DFT results

formula & symmetry & method & result \\
\hline
Ag$_{2}$FeNpO$_{6}$ & C2/m & r2SCAN+U & number of 5f electrons per neptunium atom in filled states 3.5; VBM-referenced center of mass of the occupied Np 5f partial DOS -2.45 eV; number of 2p electrons per oxygen atom in filled states 4.7; VBM-referenced center of mass of the occupied O 2p partial DOS -2.96 eV \\
CsK$_{2}$V$_{3}$F$_{12}$ & P$\bar{1}$ & r2SCAN+U & number of 2p electrons per fluorine atom in filled states 5.7; VBM-referenced center of mass of the occupied F 2p partial DOS -4.73 eV \\
La$_{2}$Pd$_{4}$ZnAs$_{3}$ & P$\bar{4}$m2 & r2SCAN & number of 3d electrons per zinc atom in filled states 10; mean energy of the filled zinc 3d states measured from the Fermi level -7.60 eV; number of 4s electrons per arsenic atom in filled states 1.6; mean energy of the filled arsenic 4s states measured from the Fermi level -11.67 eV; number of 4p electrons per arsenic atom in filled states 3.7; mean energy of the filled arsenic 4p states measured from the Fermi level -3.74 eV \\
CaMoO$_{3}$(SeO$_{3}$) & P$\bar{1}$ & r2SCAN & number of 4d electrons per molybdenum atom in filled states 3.4; VBM-referenced center of mass of the occupied Mo 4d partial DOS -4.51 eV; number of 4p electrons per selenium atom in filled states 2.1; VBM-referenced center of mass of the occupied Se 4p partial DOS -4.57 eV; number of 2p electrons per oxygen atom in filled states 4.9; VBM-referenced center of mass of the occupied O 2p partial DOS -2.69 eV \\